Si3≡Si• dangling bond near the SiO₂/Si(001) interface, model 3, 0.8 Å into the Si from interface 2, total charge 0, reaction: Si• + H2O → Si-OH + H
functional: r²SCAN + harmonic transition-state theory
remark: one path at one site in one model; the bonds that change differ from those named; the released atom ends up bonded, not free; an end point may not be fully relaxed; the reactants have a lower arrangement; only H's modes are counted; no tunnelling; not checked against measurements
kinetic isotope effect on the forward rate, hydrogen over deuterium (at 125 °C): 6.1
kinetic isotope effect on the forward rate, hydrogen over deuterium (at 400 °C): 3.0

SiO₂ layer on Si₀.₅Ge₀.₅(001) strained to match silicon in-plane, Si dangling bond (backed by two Si and one Ge, a centre of the Pb family) near the interface, 0.9 Å into the Si0.5Ge0.5 from interface 1, total charge 0, reaction: Si-H → bare Si + H on a nearby anion
functional: r²SCAN + harmonic transition-state theory
remark: one path at one site in one model; only H's modes are counted; no tunnelling; the same calculation in HSE06 missed its lab check
kinetic isotope effect on the forward rate, hydrogen over deuterium (at 125 °C): 2.1
kinetic isotope effect on the forward rate, hydrogen over deuterium (at 400 °C): 1.7